Simulation summary

Ta2W (I4/mmm), (001) surface, 9.8 Å film by r²SCAN => electronic density of states near the Fermi level (within about 0.2 eV) 0.636 states/eV per atom
hexagonal Ni3Sn(10-10), film 13.6 angstroms in thickness by WC => electronic density of states near the Fermi level (within about 0.2 eV) 0.925 states/eV per atom
Hf4AuC2P(11-20) (P-6m2), film 8.3 angstroms in thickness by optPBE-vdW => electronic density of states near the Fermi level (within about 0.2 eV) 0.323 states/eV per atom
La3AuAl3Si2(10-10) (P-62m), film 12.5 angstroms in thickness by r²SCAN+SOC => electronic density of states near the Fermi level (within about 0.2 eV) 0.377 states/eV per atom
Nb2W3Mo4 (P-3m1), (11-20) surface, 8.9 Å film by PBEsol => electronic density of states near the Fermi level (within about 0.2 eV) 0.723 states/eV per atom
NiCu2Al(11-20) (R3m), film 3.9 angstroms in thickness by LDA => electronic density of states near the Fermi level (within about 0.2 eV) 0.789 states/eV per atom
Zr2VN2(110) (C2/m), film 16.4 angstroms in thickness by BEEF-vdW => electronic density of states near the Fermi level (within about 0.2 eV) 0.540 states/eV per atom
Hf2Ni4ZnGa, (10-10) slab, approximately 10 Å thick, with Co on the outermost Ni sites by PBEsol (remark: doubtful) => electronic density of states near the Fermi level (within about 0.2 eV) 0.693 states/eV per atom